First-principles data

Within PBEsol on HSE06 geometries, a regular Si-Si bond with added F (charge +1; 0.6 Å into the Si from the interface; nearest its centre are Si at 0.6 Å, O at 1.3 Å and O at 1.9 Å) in a stack of SiO2 on Si(001) (model 3) (remark: atoms' shifts narrowly missed their lab check; one small model of the interface; the passivant doesn't stay bonded at the defect; the named bond stays whole, and another breaks) is found to have a change in Si 2p binding energy on introducing the defect (initial-state model, single atom, higher in value of 2 kinds of site 4.2 Å from the defect centre) of 0.65 eV, an initial-state contribution to the defect-induced Si 2p binding-energy shift ΔEB, averaged over 2 atoms at a distance of 4.3 Å from the defect center of 0.27 eV, a defect-induced initial-state Si 2p CLS of a single atom at 4.5 Å from the centre of the defect of 0.27 eV, an initial-state contribution to the defect-induced O 1s binding-energy shift ΔEB of an individual atom 5.3 Å from the defect center (algebraically 3rd highest of 3 distinct shifts at that distance) of 0.25 eV, a defect-induced O 1s core-level binding energy shift (initial-state approximation, single atom at 5.3 Å from the defect centre, 2nd highest in value of 3 groups there) of 0.37 eV and a defect-induced O 1s XPS binding energy shift in the initial-state approximation for the one atom of the highest-valued of 3 types located 5.3 Å from the center of the defect of 0.51 eV. the reaction Si2H6* → 2 SiH3* on Si-terminated tetragonal MoSi2(112) precovered with 7.3 O per nm² (1.24 nm² cell) was studied in optB88-vdW//rev-vdW-DF2 (remark: the same calculation in rev-vdW-DF2 missed its lab check on clean surfaces' barriers; the surface itself rearranges; the layer rearranges into a lower form than its reference; the layer has a lower arrangement that the search missed; counts from the reactant's rearranged layer; may include a further rebuilding of the surface; DFT didn't follow the whole path), where its activation energy from the adsorbed reactant equals 0.55 eV and its reverse barrier height, Eb,rev, from products at infinite separation on the surface equals 2.21 eV. A Fe_i center in β-Ga2O3 was studied in r2SCAN (remark: a lower state may be missing), where its Fe local moment for q = +4 (PAW sphere) equals 1.83 Bohr magnetons, its Fe local moment for q = +3 (PAW sphere) equals 4.05 Bohr magnetons, its Fe local moment for q = +2 (PAW sphere) equals 3.48 Bohr magnetons and its Fe local moment for q = +1 (PAW sphere) equals 2.86 Bohr magnetons. Within r2SCAN+rVV10, tetragonal (P42/nmc) HfO2 (clamped to the polar phase's (101) plane at 0% biaxial strain, in its own lowest orientation) is found to have an average Bader charge of Hf of 2.74 e and an average Bader charge of O of -1.37 e. neutral aqueous hydrolysis of ZrF3–OZr(OH)3 (a cluster mimicking ZrO2) at the Zr–O bond (extra explicit H2O: 3, medium: pure water, reaction: hydrolysis) was studied in LC-ωPBE-D3(BJ)/SMD//B3LYP-D4 (remark: this method missed its lab check; includes the metal's uptake of water; the metal may hold too few waters; forms with a further bridge, which can be much lower, were left out), where its ΔG of the reactant complex vs. separated reactants (25 °C) equals -81.7 kJ/mol, its ΔG(separated reactants → TS) at 25 °C for Zr–O rupture equals -33.9 kJ/mol and its Gibbs free energy change from the separated reactants to the product complex at 25 °C equals -69.8 kJ/mol. the reaction SiF* + H* → HF* + Si* on Si-terminated C54-TiSi2(111) was studied in r2SCAN+rVV10//rev-vdW-DF2 (remark: not checked against measurements; the surface itself rearranges), where its reaction energy relative to isolated adsorbed species, without coadsorbate interactions equals 1.35 eV. Within ωB97M-V//ωB97X-D3(BJ), the gas-phase reaction WFCl2⁻ → WCl2⁻ + F (remark: not checked against measurements; a ground state's spin is unsure) is found to have a dissociation energy (T = 0 K) of 5.09 eV. the gas-phase dissociation ReMe3⁻ → ReMe2 + CH3⁻ was studied in ωB97M-V//ωB97X-D3(BJ) (remark: not checked against measurements), where its dissociation energy (T = 0 K) equals 3.08 eV. Within BEEF-vdW on rescaled rev-vdW-DF2 geometries, one Ni atom filling a single Ta vacancy 4.0 Å beneath the Al-terminated (110) facet of Al3Ta (remark: the same calculation in rev-vdW-DF2 missed its lab check on pure metals) is found to have an energy of substituting an atom from ferromagnetic solid nickel for tantalum, with the removed atom going to solid tantalum of 0.80 eV. NiAl(110) slab with Al/Ni termination and a NH adsorbate layer (in-plane cell area 0.94 nm²) was studied in RPBE//rev-vdW-DF2 (remark: not checked against measurements; the surface itself rearranges), where its adlayer formation energy per adsorbate at 10.7/nm², with gaseous NH3 and H2 as reference states equals 0.28 eV and its adlayer formation energy per adsorbate at 12.8/nm², with gaseous NH3 and H2 as reference states equals 0.48 eV. Within a collision-limit estimate on PBE0-D3(BJ) with Lindemann falloff, the gas-phase reaction CHCCHCHCCH → CHCCHCCCH + H (remark: not checked against measurements) is found to have a log10(k_max / s⁻¹) at 300 °C in 100 Pa N2, with k_max an upper bound on the rate constant of -19.1. Interstitial Ti in wurtzite GaN [P63mc] (charge +1, spin 3/2, about C3v symmetry, nucleus: Ga with 4 N at 1.84 to 2.05 Å and 1 Ti at 2.34 Å, 2.34 Å from the atom with the most spin, mean of 3 alike) was studied in HSE06 (remark: the ground state is unsure; the isotropic part lacks core polarization), where its principal value of A(⁶⁹Ga) closest to zero equals 45.9 MHz, its middle principal value of A(⁶⁹Ga) by magnitude equals 46.2 MHz and its ⁶⁹Ga A-tensor eigenvalue of largest magnitude equals 65.5 MHz. the (0001) face of low quartz (SiO2), initially adsorbate-free and closed by Si–O–Si linkages, with HCl adsorbed to an areal density of 4.9 nm⁻² (surface area of 1.44 nm² per cell) was studied in r2SCAN+rVV10 (remark: a rebuilt layer, which a real surface needn't reach), where its mean net atomic charge (Bader) before modification, surface Si that gains 1 added Cl neighbors equals 3.35 e, its avg. Bader partial charge, surface Si carrying 1 added Cl, after modification equals 3.29 e, its mean Si–O back-bond length before modification, for back bonds that stay intact, surface Si bonded to 1 of the added Cl equals 1.606 Å and its ⟨d(Si–O)⟩ of the intact back bonds after modification for surface Si bonded to 1 of the added Cl atoms equals 1.608 Å. Within RPBE on rescaled rev-vdW-DF2 geometries, Ge in place of one Co atom 0.2 Å below the Al/Co-terminated CoAl(110) surface (remark: the same calculation in rev-vdW-DF2 missed its lab check on pure metals) is found to have a Ge-on-Co substitutional formation energy E_form with chemical potentials from the elemental solids (Co ferromagnetic) of 0.21 eV and an energy of the impurity at this site relative to the same kind of site 4.1 Å deep (negative means more stable here) of -2.41 eV. The reaction Si-H + HF → Si-F + H2 of one molecule with one Si-H bond in amorphous Si36N22C28H54 (SiCN:H, [H] = 39 at.%) (at one 1.5 Å bond picked for a low product, with the attacked Si bonded to 1 H, 2 N and 1 C, and the leaving H to 1 Si, before the molecule comes) was studied in r2SCAN+rVV10 (remark: the glass is a bond-switching model), where its Bader atomic charge Q of the attacked silicon centre equals 2.93 e and its net Bader charge on the departing H equals -0.69 e. O_i defect in a TiN(001)/a-Ta2O5/TiN(001) capacitor stack with an added O areal density of 5.2 nm⁻² (N = 8.6×10¹³ cm⁻², 1.8 Å from the electrode's outermost plane at interface 2) was studied in LAK (remark: one site in one model; includes another atom's leaving its site; not checked against measurements), where its ΔEf at the gate-electrode Fermi level, O2 molecules as reference equals -3.37 eV.